DFT results

compound & space group & functional & result \\
\hline
TiRh5P & P4/mmm & DFT (r2SCAN) & d$_{NN}$(Rh–P) 2.37 Å; minimum Rh–Rh interatomic distance 2.71 Å; d$_{NN}$(Ti–Rh) 2.71 Å \\
Hf$_2$NiZn$_3$ & Pmm2 & DFT (r2SCAN) & minimum Zn–Zn interatomic distance 2.42 Å; d$_{NN}$(Ni–Zn) 2.43 Å; d$_{NN}$(Hf–Ni) 2.74 Å; d$_{NN}$(Hf–Zn) 2.77 Å \\
La$_2$Pt$_4$AuSb$_3$ & P-4m2 & DFT (r2SCAN) & d$_{NN}$(Pt–Sb) 2.56 Å; d$_{NN}$(Pt–Au) 2.67 Å; d$_{NN}$(La–Pt) 3.47 Å \\
NaPaAs$_2$ & R-3m & r2SCAN+rVV10 & d$_{NN}$(Pa–As) 2.84 Å; d$_{NN}$(Na–As) 3.08 Å \\
W4SiB & P4/mcc & DFT (r2SCAN) & d$_{NN}$(W–B) 2.38 Å; minimum Si–Si interatomic distance 2.42 Å \\
C$_{12}$H$_{16}$AuNS & P-1 & r2SCAN+rVV10 & d$_{NN}$(H–C) 1.08 Å; d$_{NN}$(N–C) 1.16 Å; minimum C–C interatomic distance 1.39 Å; d$_{NN}$(C–S) 1.77 Å; d$_{NN}$(Au–C) 1.95 Å \\
Mg$_2$HfIn & P4/mmm & DFT (r2SCAN) & d$_{NN}$(Hf–In) 3.06 Å; minimum Mg–Mg interatomic distance 3.06 Å \\
Cs$_7$Au$_5$H$_2$ & Immm & DFT (r2SCAN) & d$_{NN}$(Au–H) 1.64 Å; d$_{NN}$(Cs–H) 3.01 Å; d$_{NN}$(Cs–Au) 3.64 Å \\
SrCa$_8$Mg$_4$ & I4/mmm & DFT (r2SCAN) & minimum Mg–Mg interatomic distance 3.40 Å; d$_{NN}$(Ca–Mg) 3.47 Å; d$_{NN}$(Sr–Ca) 4.11 Å \\
SrMg$_6$Sn$_2$ & P4/mmm & DFT (r2SCAN) & d$_{NN}$(Mg–Sn) 2.90 Å; minimum Mg–Mg interatomic distance 3.18 Å; d$_{NN}$(Sr–Sn) 3.60 Å \\
Cu$_2$MgAlTe$_4$ & I-42m & r2SCAN+rVV10 & d$_{NN}$(Cu–Te) 2.57 Å; d$_{NN}$(Al–Te) 2.63 Å; d$_{NN}$(Mg–Te) 2.76 Å \\
SrBi(BO$_3$)$_2$ & C2/c & DFT (r2SCAN) & d$_{NN}$(B–O) 1.36 Å; d$_{NN}$(Bi–O) 2.24 Å; d$_{NN}$(Sr–O) 2.50 Å \\
HfIrCu$_4$ & F-43m & DFT (r2SCAN) & minimum Cu–Cu interatomic distance 2.39 Å; d$_{NN}$(Hf–Cu) 2.82 Å; d$_{NN}$(Ir–Cu) 2.82 Å \\
Ni$_2$Pt & Cmcm & DFT (r2SCAN) & d$_{NN}$(Ni–Pt) 2.55 Å \\
RbAgAl$_2$I$_8$ & P-3 & r2SCAN+rVV10 & d$_{NN}$(Al–I) 2.54 Å; d$_{NN}$(Ag–I) 3.02 Å; d$_{NN}$(Rb–I) 4.14 Å \\
La4GeAsN & Cmcm & r2SCAN+rVV10 & d$_{NN}$(La–N) 2.44 Å; d$_{NN}$(La–As) 3.07 Å; d$_{NN}$(La–Ge) 3.09 Å \\